Computed values

* D022 niobium trialuminide (I4/mmm, No. 139): MGGAC density of states within about 0.2 eV of the Fermi level 0.148 states/eV per atom
* Sn2Mg2S3Se (R-3m, No. 166): DFT (PBEsol) density of states within about 0.2 eV of the Fermi level 0.056 states/eV per atom
* CuFeSb2O6 (R3, No. 146): DFT (PBEsol) density of states within about 0.2 eV of the Fermi level 0.210 states/eV per atom, spin polarisation near the Fermi level -5.39 %, largest spin moment on one atom 3.831 μB
* dimanganese boride (I4/mcm, No. 140), +3% uniaxial deformation along [100], cell otherwise fixed: DFT-LDA density of states within about 0.2 eV of the Fermi level 0.838 states/eV per atom
* Ga3ZnIr4 (R-3m, No. 166): DFT (r2SCAN) density of states within about 0.2 eV of the Fermi level 0.147 states/eV per atom
* NbAg4 (R-3m): DFT (r2SCAN) density of states within about 0.2 eV of the Fermi level 0.493 states/eV per atom
* Ir3Co (Pm-3m, No. 221), (001) in-plane biaxial strain of +2.4%: PBEsol+SOC density of states within about 0.2 eV of the Fermi level 1.458 states/eV per atom, mean Fermi velocity 3.520 10⁵ m/s
* NbRb2Cl6 (Fm-3m, No. 225), fixed Rb2NbBr6 cell: rSCAN density of states within about 0.2 eV of the Fermi level 1.423 states/eV per atom
* Pd5Rh4 (I4/mmm, No. 139): DFT (PBEsol) density of states within about 0.2 eV of the Fermi level 1.938 states/eV per atom
* SnGe2 (P6222): DFT (r2SCAN) density of states within about 0.2 eV of the Fermi level 0.451 states/eV per atom
* Al3RhIr2Zr3 (P-62m, No. 189): OFR2 density of states within about 0.2 eV of the Fermi level 0.523 states/eV per atom
* Zr2Mn3In (R-3m), at 5 GPa: optPBE-vdW density of states within about 0.2 eV of the Fermi level 1.116 states/eV per atom
* Hf2Nb3Te4 (Cm), +3.6% shear strain between [001] and [010]: hybrid DFT (HSE06) density of states within about 0.2 eV of the Fermi level 0.316 states/eV per atom
* MgCePO (R-3m, No. 166): BEEF-vdW density of states within about 0.2 eV of the Fermi level 1.352 states/eV per atom, spin polarisation near the Fermi level 99.89 %, largest spin moment on one atom 0.921 μB
* NiPt2Co2 (Imm2, No. 44), (001) plane strained biaxially by -2.25%, remaining dimensions unchanged: DFT (PBEsol) density of states within about 0.2 eV of the Fermi level 1.108 states/eV per atom, spin polarisation near the Fermi level -49.97 %, largest spin moment on one atom 1.736 μB, mean in-plane stress, positive in tension -14.36 GPa
* CuTiB (P-3m1, No. 164): TPSS density of states within about 0.2 eV of the Fermi level 0.470 states/eV per atom
* PdGa2F5 (P4/mmm): DFT (PBEsol) density of states within about 0.2 eV of the Fermi level 0.070 states/eV per atom
* SnAg2BaSe2Te2 (Fmm2, No. 42): DFT-LDA density of states within about 0.2 eV of the Fermi level 0.026 states/eV per atom
* LaCa3Se4 (Cmmm, No. 65): DFT (r2SCAN) density of states within about 0.2 eV of the Fermi level 0.275 states/eV per atom
* CuSrSi2 (Cmcm, No. 63): hybrid DFT (HSE06) density of states within about 0.2 eV of the Fermi level 0.253 states/eV per atom
* RuNiSmGe2 (I-4m2, No. 119): MVS density of states within about 0.2 eV of the Fermi level 1.186 states/eV per atom, spin polarisation near the Fermi level 64.63 %, largest spin moment on one atom 5.348 μB
* CoLa2SiGe (Cm, No. 8): DFT (r2SCAN) density of states within about 0.2 eV of the Fermi level 0.773 states/eV per atom
* Ca2MgNi4Al3 (P-4m2), +1.6% uniaxial strain along [001]: DFT (r2SCAN) (remark: doubtful) density of states within about 0.2 eV of the Fermi level 0.582 states/eV per atom
* Cd2Al3 (P-3m1): r²SCAN+D3(BJ)+SOC density of states within about 0.2 eV of the Fermi level 0.354 states/eV per atom